Compound; Symmetry; Case; Method; Remark; Result
reactant complex of the gas-phase reaction HfCpCl3 + Si(OH)(NH2)3 → Hf(OSi(NH2)3)Cl3 + CpH; -; "singlet; second reactant: a molecular model of a silanol on nitride; surface modeled: silicon nitride"; PBE0-D3(BJ)//ωB97X-D3(BJ); not checked against measurements; ΔH_298 with respect to the isolated reactants -97.4 kJ mol⁻¹
reaction Ir(EtCp)(chd)* → Ir(cyclo[C(CHCH3)CHCHCHCH])(chd)* + H* on Ir(111) precovered with 5.0 O per nm²; -; 1.61 nm² cell, chd: 1,3-cyclohexadiene; r²SCAN+rVV10//rev-vdW-DF2; "the same calculation in rev-vdW-DF2 missed its lab check on clean surfaces' barriers; an adsorbed state may be short-lived"; forward activation barrier from the adsorbed reactant 0.49 eV
bare (110)-oriented tungsten surface; -; ordered monolayer of the thiol C10H5F17S (R-SH → RS* + ½ H2, R = 1H,1H,2H,2H-perfluorodecyl), 2.36 molecules per nm², 1 per cell; optB88-vdW on rev-vdW-DF2 geometries; not checked against measurements; monolayer formation energy per molecule from the uncoated substrate and the vapor (negative values favorable) -3.48 eV
bixbyite In2O3; -; Ca_In center, charge +1, spin 1, on the In site with 6 O at a mean 2.18 Å, about Ci symmetry; HSE06; a lower, rearranged state exists; "net unpaired spin on all calcium atoms combined -0.01 electrons; net unpaired spin on all indium atoms combined -0.06 electrons; net unpaired spin on all oxygen atoms combined 2.07 electrons"
clean (110)-oriented RuAl surface; -; "surface Ru atom (bonded to 6 Al and 4 Ru, and to Si and Cl of the adsorbate; 0.2 Å above the adsorbate-free surface's top heavy atom; one of 2 alike) beside reacted Si2Cl6 (split into Cl3Si2 (on Ru) and 3 × Cl (on Al and Ru)), coverage 1.00 per nm²"; r²SCAN ΔSCF on r²SCAN+rVV10 geometries; "its lab check passed, but had no case like this; other products may be lower"; "binding energy offset of the ruthenium 3d5/2 photoemission peak from the substrate's own peak 0.38 eV; initial-state term of ΔE_B(Ru 3d5/2) relative to the substrate line 0.37 eV; relaxation contribution to the Ru 3d5/2 chemical shift with respect to the substrate peak 0.01 eV"
AlMo3; Pm-3n; O diffusing interstitially, under 1 bar each of H2O and H2, as if the solution stayed dilute and no compound formed; RPBE + harmonic transition-state theory on rescaled r²SCAN geometries and vibrations; not checked against measurements; "log₁₀[Φ/(atoms m⁻¹ s⁻¹)] at 100 °C -19.6; log₁₀[Φ/(atoms m⁻¹ s⁻¹)] at 400 °C -1.6; log₁₀[Φ/(atoms m⁻¹ s⁻¹)] at 800 °C 6.9"
surface obtained from bare a-InGaZnO4 by exchanging 3.4 O per nm² for 2 F apiece; -; 1.16 nm² cell; r²SCAN+rVV10; "a rebuilt layer, which a real surface needn't reach; from a provisional projection; one patch of a glass that a learned potential made"; "mean ICOHP of the intact Ga–O back bonds before modification, for surface Ga bonded to 1 F of the added atoms -5.84 eV; mean ICOHP per intact Ga–O back bond in the modified surface, surface Ga carrying 1 added F -6.33 eV"
the gas-phase dissociation AsO2(OH)⁺ → AsO(OH) + O⁺; -; -; ωB97M-V//ωB97X-D3(BJ); not checked against measurements; energy of dissociation at 0 K 4.99 eV
gaseous Zn(OSiH3); -; name: (siloxo)zinc; PBE0-D3(BJ)//ωB97X-D3(BJ); "not checked against measurements; the ion is at best metastable"; AIE 8.76 eV
amorphous In-Ga-Zn-O (In:Ga:Zn = 10:1:1); -; "O atom (neighbours Zn at 1.94 Å (which has 4 O), Ga at 1.99 Å (5 O), In at 2.19 Å (6 O), In at 2.37 Å (6 O); 1.52 Å from the defect) at an O vacancy (charge +2; the missing O was bonded to 3 In and 1 Zn; nearest metals Zn at 2.1 Å, In at 2.2 Å, In at 2.3 Å, In at 2.3 Å and Ga at 3.4 Å), 1 eV broadening, energy scale calibrated to ZnO's measured peak"; r²SCAN with half a core hole; "such values missed their lab check; a learned potential made the glass"; "O K-edge absorption threshold (taken at a cross-section of 0.25 Mb) 532.00 eV; center of gravity of the O K-edge absorption from 528 to 548 eV 538.65 eV; 1st peak energy in O K-XANES (of 2 peaks) 534.4 eV; O K-edge NEXAFS peak energy (2nd peak out of 2) 539.6 eV"
Mg on Ga's site near the interface of amorphous SiO2 on amorphous InGaZnO4 (model 2); -; 3.9 Å into the amorphous InGaZnO4 from interface 1; r2SCAN; "one site in one model; shallow levels aren't counted"; "thermodynamically stable charge state with E_F at the valence band maximum of amorphous InGaZnO4 1 e; thermodynamically stable charge state for E_F at the a-InGaZnO4 CBM -1 e"
gas-phase ion-pair formation e⁻ + dmbd → CH3C(CH2)C(CH2)2⁺ + H⁻ + e⁻; -; parent molecule: 2,3-dimethyl-1,3-butadiene; ωB97M-V//ωB97X-D3(BJ); not checked against measurements; thermodynamic energy threshold E_thr at 0 K 10.79 eV
fluorosilicate glass (SiOF) with 7% F (modelled as Si36F8O68); -; one Cl2 molecule, at one cell's lowest site, centred 2.72 Å from the nearest atom of the undisturbed glass, closest contact Cl to O 2.97 Å; PBE0-D3(BJ) on r²SCAN+rVV10 geometries; "not checked against measurements; the glass is a bond-switching model"; incorporation energy relative to the isolated gas species (negative if bound) -0.43 eV
isolated Co adatom on Co(0001) with 0.25 ML of Ag substituted into the surface layer; -; -; RPBE; the added element's arrangement is assumed; "d_min(adatom–Co) at the saddle point of the lowest-energy hopping path 2.18 Å; adatom height at the transition state of the easiest hop, relative to the clean surface's outermost atom 1.22 Å; QTAIM (Bader) charge at the saddle point of the lowest-barrier hop 0.17 e; magnitude of the adatom's Hirshfeld magnetic moment (spin only) at the easiest hop's transition state 2.14 μB"
aqueous Si(OCH2CH3)3-OCH2CH3; -; before any attack on the bond shown by the dash; B3LYP-D4/C-PCM; -; length of the Si–O bond to the leaving group 1.631 Å
Si-terminated hexagonal MoSi2(10-11) with one Mo atom 1.7 Å below the surface replaced by W; -; -; r²SCAN+rVV10 on rescaled rev-vdW-DF2 geometries; the same calculation in rev-vdW-DF2 missed its lab check on pure metals; "W-for-Mo substitution energy vs. solid tungsten and molybdenum 0.52 eV; segregation energy E_seg with respect to the same type of site at a depth of 4.6 Å (negative if this site is favoured) 0.00 eV"
SiCl2 adsorbed on Rh(211) with an Si precoverage of 23.4 nm⁻²; -; 1.07 nm² cell; r²SCAN+rVV10//rev-vdW-DF2; "the same calculation in rev-vdW-DF2 missed its lab check on clean surfaces; the surface itself rearranges; the layer rearranges into a lower form than its reference; an adsorbed state may be short-lived; the layer has a lower arrangement that the search missed; the slab's lower magnetic state isn't used"; "binding energy to the surface (negative if bound) -0.83 eV; shift in adsorption energy vs. the clean surface (positive if weaker) 3.68 eV"
Cl-covered Si(001)-2×1; -; "reaction Si2H6(g) + Cl* → SiH3* + SiH3Cl(g) (exchange with a surface group; the two bonds swap partners) at a surface Si atom, 2.36 nm² cell"; ωB97M-V//r²SCAN+rVV10; "not checked against measurements; includes a rearrangement after desorption"; E_des of the gaseous product 0.05 eV
clean Sb-terminated Si(001)-(2×1); -; reaction Si (adatom) + Sb (top layer) → Si (top layer) + Sb (adatom) (incorporation of an adatom), 2.36 nm² cell; rev-vdW-DF2//r²SCAN+rVV10; "not checked against measurements; includes a rearrangement of the surface; its electronic state is in doubt"; incorporation energy (negative if favorable) -0.28 eV
dissociation step *CCHC(CC)CHCHCC → *CCHCCHCHCC + *C2 on O/Ru(0001) with 7.9 O atoms per nm² already on the surface; -; 1.02 nm² cell; r²SCAN+rVV10//rev-vdW-DF2; "not checked against measurements; the layer rearranges into a higher form than its reference, and a lower one may exist"; energy of reaction with all species adsorbed separately 0.66 eV
one Nb atom on free-standing pristine monolayer 1H-MoSe2; -; -; rev-vdW-DF2 on r²SCAN+rVV10 geometries; "the same calculation in r2SCAN+rVV10 missed its lab check; a lower state that displaces an atom of the sheet isn't counted"; maximum binding energy over all sites, relative to the free atom (positive = bound) 3.78 eV
wurtzite-type Al0.67Sc0.33N substituted with beryllium on 12.5% of the cation sites and compensating nitrogen vacancies on 4.17% of the nitrogen sites; -; stress-free, one quasi-random Al26Sc16Be6N46 cell, uniform polarization reversal through the layered hexagonal structure; PBEsol; "the same calculation in r2SCAN+rVV10 missed its lab check; real films switch at far lower fields"; "intrinsic switching field from the maximum slope of the energy path, forward 9.8 MV/cm; ideal coercive field from the steepest point of the switching energy profile, backward 9.4 MV/cm"
peroxide-type STH defect (q = +2) in a-InGaZnO (In/Ga/Zn = 1/1/2); -; charge +2, as a peroxide ion, with O bonded to Zn at 2.01 Å, Zn at 2.05 Å, and O bonded to Zn at 2.02 Å, Zn at 2.10 Å, Zn at 2.20 Å; r2SCAN; "a learned potential made the glass; the holes would rather be in the valence band"; "bond length d(O-O) 1.515 Å; harmonic wavenumber of the highest localised defect vibration (host immobilised) 794 1/cm; average net Bader charge on that O -0.70 e"
alpha-quartz SiO2; P3221; (As_Si–H_i) defect complex, net spin 1 μB at charge +1 and 0 μB at charge 0, in a metastable form at charge +1; r²SCAN + one-dimensional multiphonon theory with HSE06 coupling; "it has rearranged away from the named sites; one charge is never the lowest (negative U); from an extrapolated curve; such values missed their lab check badly, and real capture can be far faster"; direct multiphonon hole capture cross-section at 300 K, charge state 0 6.1e-16 cm²
amorphous In-Ga-Zn-O (In:Ga:Zn = 3:1:1); -; -; r2SCAN; a learned potential made the glass; "share of linked metal-oxygen polyhedra that share a corner 74 %; share of linked metal-oxygen polyhedra that share an edge 25 %; share of linked metal-oxygen polyhedra that share a face 1 %"
TeH(SiH3)⁻(g) → Te(SiH3)(g) + H⁻(g); -; -; ωB97M-V//ωB97X-D3(BJ); not checked against measurements; energy of dissociation at 0 K 1.98 eV
bare TiN(100); -; "surface Ti atom (bonded to 5 N; 0.2 Å below the surface's top heavy atom; one of 13 alike)"; r²SCAN ΔSCF on r²SCAN+rVV10 geometries; "its lab check passed, but had no case like this; its calibration, in a metal, may not carry over"; Fermi-referenced Ti 2p3/2 XPS binding energy calibrated to a single measured peak 454.80 eV
the aqueous oxidation of the Si-Si bond of Si(SiH3)(OH)2-SiH3 (a cluster model of silicon) by HO2⁻; -; 3 further explicit waters, etchant at 1 mol/L, multistep oxidation; DLPNO-CCSD(T)/CBS//B3LYP-D4 plus ωB97M-V/SMD solvation; this method missed its lab check; "Gibbs energy change ΔG for forming the prereaction complex from the separated reactants at 25 °C -15.2 kJ mol⁻¹; ΔG of TS1 for Si-O bond formation at 25 °C with respect to the separate reactants 17.4 kJ mol⁻¹; ΔG(INT) vs. separated reactants (adduct, 25 °C) 3.0 kJ mol⁻¹; ΔG(TS2) vs. separated reactants (Si–O forming, Si–Si and O–O breaking, 3 H transfers, 25 °C) 8.0 kJ mol⁻¹; ΔG_PC relative to isolated reactants (T = 25 °C) -572.6 kJ mol⁻¹"
Al-doped 180° (010) domain wall (Al on the Zr site) in the polar orthorhombic Pca2_1 phase of ZrO2; -; with the tetragonal pattern kept and the polar layers in register, charge -1, defect at (0, 0, 0) of the non-polar parent's cell, one defect per 54 Å² of wall; LDA on r²SCAN+rVV10 geometries; "not checked against measurements; uncorrected for its images' field, which can attract the wall"; abs(ΔE) between the two domains 0.000 eV
polar orthorhombic (Pca21) Hf0.5Zr0.5O2 with Gd on 6.25% of the cation sites and compensating vacancies on 1.56% of the O sites; -; (001) film at -1% biaxial strain, one quasi-random Hf15Zr15Gd2O63 cell, uniform polarization reversal with oxygen crossing the cation planes, through Pbcm; r²SCAN+rVV10; not checked against measurements; "ferroelectric switching barrier 141.7 meV per formula unit; relative energy of the reversed state (initial state = 0, dopants not redistributed) 3.4 meV per formula unit; P_s along c (ΔP/2) 65.7 μC cm⁻²"
K–Rh pair (neutral atoms, isolated); -; lowest electronic state found; scalar-relativistic r²SCAN; -; "highest occupied molecular orbital energy at a separation of 0.6 Å -3.54 eV; highest occupied molecular orbital energy at a separation of 0.7 Å -3.53 eV; highest occupied molecular orbital energy at a separation of 0.8 Å -4.65 eV; highest occupied molecular orbital energy at a separation of 0.9 Å -5.41 eV; highest occupied molecular orbital energy at a separation of 1 Å -5.93 eV; highest occupied molecular orbital energy at a separation of 1.1 Å -6.21 eV"
RhSi; Pnma; O diffusing interstitially, at the highest saddle for diffusion along [010], O next to 2 Si; r2SCAN; -; "ħω of O (softer of two modes perpendicular to the path, fixed host) 27 meV; higher O vibrational frequency ħω normal to the jump path in a rigid host lattice 98 meV"